Calculated properties

According to LAK on r2SCAN geometries, a Zn atom (bonded to 4 O; 3.88 Å from the defect) at an O vacancy holding one H (charge -1; as H on metal; the missing O was bonded to 1 Ga and 3 Zn; nearest metals Zn at 1.6 Å, Zn at 1.8 Å, Ga at 1.9 Å, Zn at 2.0 Å and In at 3.4 Å) in amorphous InGaZnO4 (remark: such values missed their lab check; a learned potential made the glass; metals trap two of the electrons, and in HSE06 such forms are almost never as stable as charge +1) has a quadrupole coupling C_Q of ⁶⁷Zn of 15.6 MHz. At the r2SCAN+rVV10 level, the reaction O-H* + TiCl4 → O-TiCl3* + HCl (first ligand exchange) on hydroxylated m-HfO$_2$(001) with 7.6 bridging OH per nm² (in-plane supercell area of 1.06 nm²) (remark: not checked against measurements) shows an adsorption energy before reaction (negative if bound) of -2.20 eV, a reaction energy (from the separated reactants to the separated products) of -1.26 eV, a reaction energy (from the separated reactants to the separated products, at the best site found) of -1.60 eV, a reaction energy (from the separated reactants to the adsorbed products, before desorption) of -1.87 eV and a desorption energy of the gaseous product of 0.61 eV. At the PBEsol on HSE06 geometries level, the $\mathrm{Si_{Al}}$-$\mathrm{V_{N}}$ associate in Al1 N1 (charge -1, spin 1/2, about Cs symmetry, nucleus: Al with 3 N at 1.93 to 1.95 Å, 2.71 Å from the atom with the most spin, mean of 2 alike) (remark: the sign means little, as η is near 1) shows a quadrupole coupling eQVzz/h of ²⁷Al of 5.55 MHz. According to hybrid DFT (HSE06), Mg on Si's site next to a vacancy of O in α-quartz SiO2 (P3221) (net spin 0 μB at charge +2 and 1 μB at charge +1, in a metastable form at charge +1) (remark: it has rearranged away from the named sites; a lower electronic state was found; an unsure charge correction; such values missed their lab check) has a relaxation energy (charge +2, from the geometry of charge +1) of 3.22 eV and a relaxation energy (charge +1, from the geometry of charge +2) of 4.66 eV. At the PBEsol (partly with r2SCAN force constants) + T-matrix level, the point defect $\mathrm{Nb_{Ga}}$ in monoclinic Ga$_2$O$_3$ (octahedral Ga site, charge state +1, 1 unpaired electron) (remark: not checked against measurements; the defect's scattering is probably a little low; a charged defect's resonance can depend on the cell's size; leaves out scattering by the defect's spin or reorientation) shows a lowest resonant phonon-scattering frequency (sharp or broad, from the scattering phase shifts) of 3.0 THz. According to DFT (r2SCAN), the $\mathrm{La_{Al}}$-$\mathrm{V_{O}}$ associate in α-Al$_2$O$_3$ (total magnetic moment 1 μB for q = +3 and 0 μB for q = +2) (remark: one charge would lose its carrier to a band; from an extrapolated curve; such barriers missed their lab check, and real ones can be far lower) has a Marcus capture barrier (hole capture at charge +2) of 0.51 eV. According to r2SCAN+rVV10, SiHMe3 adsorbed on bare wurtzite ZnO(10-10) (non-dissociative adsorption, θ = 0.75 nm⁻²) (remark: at best metastable, as a reacted form is lower in r2SCAN+rVV10) has a net Bader charge on the adsorbate of 0.10 e and a vacuum level shift on adsorption of -0.72 eV. At the rev-vdW-DF2 level, the sublimation Li2(C11H26N3)2(s) → Li2(C11H26N3)2(g) (C11H26N3 has SMILES CN(C)CCN(C)CC[N-]C(C)(C)C) (disordered molecular crystal modeled as ordered, space group P21/c, 4 formula units in the primitive cell) (remark: this method missed its lab check on differences between like compounds; this functional's sublimation energies depend on the pseudopotentials) shows a static sublimation energy (no vibrations) of 135.9 kJ/mol, a sublimation enthalpy at 298 K (estimated as the static energy minus 2RT) of 131.0 kJ/mol, an energy to separate the crystal into unrelaxed molecules of 140.2 kJ/mol and an energy change of a free molecule on relaxing from its shape in the crystal of -4.3 kJ/mol. At the r2SCAN on r2SCAN+rVV10 geometries level, the adsorbed product of the step InMe3 → InMe2* + Me* on clean InAs(110) surface (surface coverage 0.64 nm⁻²) (remark: the product may have lower forms) shows a shift of the vacuum level by the adsorbate (relative to the adsorbate-free surface) of -0.33 eV. At the RPBE at r2SCAN's lattice level, the $\mathrm{N_{As}}$-$\mathrm{Te_{As}}$ associate in As1 Ga1 (charge +1, Cs symmetry, local vibrational mode: the highest of 3, mainly a stretch of Ga-N) shows a harmonic wavenumber (64-site cell, one k-point) of 480 cm-1. According to rev-vdW-DF2, the reaction Ir(acac)(CO)2* → Ir(CO)2* + acac* on Ir(211) precovered with 1.6 acac per nm² (1.82 nm² cell, acac: acetylacetonate) (remark: the layer has a lower arrangement that the search missed; the barrier may be too high, as the path starts above the reactants' lowest state; the layer rearranges into a higher form than its reference, and a lower one may exist; the search may have missed a lower arrangement of the layer) has a Ir-O distance in the transition state (breaking bond) of 2.54 Å, a magnitude of the transition state's imaginary frequency (rigid slab) of 45 cm-1, a net Bader charge on the adsorbate in the transition state of -0.55 e and a zero-point correction to the forward barrier of -0.01 eV. At the r2SCAN+rVV10 with HSE06 band edges level, the point defect $\mathrm{Fe_{Cd}}$ in Cd1 Mg3 Te4 (P$\bar{4}$3m) (alloy with ordered site occupancies) (remark: spin-orbit coupling matters here, and is left out; less sure for a partly filled d or f shell; the host's gap may be too narrow; this method missed its lab check) shows a transition level above valence band (+1/0) of 0.77 eV, a transition level below conduction band (+1/0) of 1.98 eV, a transition level above valence band (0/-1) of 2.41 eV and a transition level below conduction band (0/-1) of 0.35 eV. According to DFT (PBEsol), zinc-blende-type ZnO alloyed with Na and Y at cation fractions of 16.7% and 16.7%, respectively (fully relaxed, single Zn$_{32}$Na$_8$Y$_8$O$_{48}$ SQS) (remark: not checked against measurements) has an energy relative to the wurtzite phase of 24.6 meV per formula unit. According to harmonic transition-state theory on r2SCAN+rVV10//rev-vdW-DF2, the formation of HCO* and OH* from HCOOH* on molybdenum (110) precovered with N(CH$_3$)$_2$ at an areal density of 2.7 × 10¹⁴ cm⁻² (in-plane cell area 1.12 nm²) (remark: the same calculation in rev-vdW-DF2 missed its lab check on clean surfaces' barriers) has a log10 of the forward rate constant in s⁻¹ (200 °C) of 11.6, a log10 of the forward rate constant in s⁻¹ (300 °C) of 11.9, a log10 of the forward rate constant in s⁻¹ (400 °C) of 12.1 and a log10 of the backward rate constant in s⁻¹ (300 °C, per site at unit coverages) of -3.9. According to RPBE//rev-vdW-DF2, H$_2$ on Ru(0001) with 5.9 preadsorbed CO per nm² (in-plane cell area 1.02 nm²) (remark: the same calculation in rev-vdW-DF2 missed its lab check on clean surfaces) has an adsorption energy (negative if bound) of -0.08 eV. At the r2SCAN+rVV10 on rev-vdW-DF2 geometries level, an ordered monolayer of the thiol C6H6S (R-SH → RS* + ½ H2, R = phenyl) on pristine RuAl(110) (grafting density 3.99 molecules/nm², 2 per simulation cell) (remark: this kind of calculation missed its lab check; r2SCAN+rVV10's magnetism here may be an artefact; such changes were mostly too negative; a ring has leant over, and binds through its carbons) shows a change in work function on coating of -1.68 eV. According to r2SCAN+rVV10, the reaction Si-H* + MgCp2 → Si-C5H5* + MgH(C5H5) (ligand's swap with surface hydrogen) on H-terminated Si(100)-(2×1) with one H per dimer atom (in-plane supercell area of 1.18 nm²) has a zero-point correction to the activation barrier (from the adsorbed state) of -0.08 eV, a zero-point correction to the transition-state energy (relative to the separated reactants) of -0.08 eV, a zero-point correction to the adsorption energy before reaction of 0.00 eV and a zero-point correction to the reaction energy (from the separated reactants to the separated products) of -0.08 eV. According to r2SCAN+rVV10, a 6-layer MoS$_2$ polytype stacked AbA CaC BcB CaC AbA BcB (anion sites in capitals, lettered from the bottom) (atomic planes listed from the bottom, A/B/C for anions and a/b/c for cations) has a spacing between the facing atomic planes of layers 1 and 2 (from the bottom) of 3.104 Å, a spacing between the facing atomic planes of layers 2 and 3 (from the bottom) of 3.094 Å, a spacing between the facing atomic planes of layers 3 and 4 (from the bottom) of 3.093 Å, a spacing between the facing atomic planes of layers 4 and 5 (from the bottom) of 3.095 Å and a spacing between the facing atomic planes of layers 5 and 6 (from the bottom) of 3.105 Å. According to r2SCAN on HSE06 geometries, the point defect $\mathrm{Au_{Ge}}$ in rutile GeO$_2$ (charge 0, spin 1/2, about C2h symmetry, nucleus: Ge with 6 O at 1.82 to 1.93 Å, 2.94 Å from the atom with the most spin, mean of 2 alike) has a quadrupole coupling eQVzz/h of ⁷³Ge of -24.3 MHz and a net spin on the atom (in its Voronoi cell) of -0.001 electrons. At the rev-vdW-DF2 level, the band of the Si-O stretch of OH bonded to Si (the higher in wavenumber of 2 such; one mode per cell) at the reacting site after the step O-H* + Hf(NMe2)4 → O-Hf(NMe2)3* + HNMe2 on fully OH-covered Si-face 4H-SiC(0001) surface (one OH on each surface Si) (in-plane cell area of 1.0 nm²) (remark: an idealized termination; the product may have lower forms) shows a harmonic wavenumber of 883 cm-1. According to ωB97X-D3(BJ), the gas-phase reaction ReF$_6$ + CH$_3$OH → Re(CH$_3$O)F$_5$ + HF has a reaction entropy at 298 K and 1 bar of -10.0 J/(mol K) and a zero-point contribution to the reaction enthalpy of -2.1 kJ/mol. According to harmonic transition-state theory on rev-vdW-DF2, the reaction Ni(CH3CH(CH2)CH3)Cl* → Ni(CH3C(CH2)CH3)Cl* + H* on Al-terminated Ni2Al3(10-11) (remark: this method missed its lab check on barriers; the barrier may be too low, as DFT didn't follow the whole path) has a log10 of the forward rate constant in s⁻¹ (200 °C) of 10.1, a log10 of the forward rate constant in s⁻¹ (300 °C) of 10.6, a log10 of the forward rate constant in s⁻¹ (400 °C) of 10.9 and a log10 of the backward rate constant in s⁻¹ (300 °C, per site at unit coverages) of 8.9. At the HISS level, the $\mathrm{Mg_{Si}}$-$\mathrm{Ti_{Si}}$ associate in beta-Si$_3$N$_4$ (μ$_{tot}$(q = 0) = 0 μB, μ$_{tot}$(q = -1) = 1 μB, q = -1 in a metastable atomic configuration) (remark: one vibration describes it poorly; the carrier changes its orbital on the way; from an extrapolated curve; such barriers missed their lab check, and real ones can be far lower) shows a Marcus capture barrier (electron capture at charge 0) of 0.48 eV and a Marcus capture barrier (hole capture at charge -1) of 0.18 eV. According to r2SCAN+rVV10, the etch step (*Ge)GeH2F + HF(g) + H2O(g) → *GeH + GeH2F2(g) + H2O(g) (HF breaking the last Ge-Ge back bond, with H2O as the proton's relay) on Ge(111) with a monolayer of H (one on each outermost Ge atom) (simulation cell of 1.25 nm²) (remark: its k-points omit Γ, so the gap may be too wide) has a highest occupied level of the slab (before the step, relative to vacuum) of -4.82 eV, a lowest unoccupied level of the slab (before the step, relative to vacuum) of -3.34 eV, a highest occupied level of the slab (after the step, with any gaseous product gone, relative to vacuum) of -4.69 eV and a lowest unoccupied level of the slab (after the step, with any gaseous product gone, relative to vacuum) of -3.20 eV.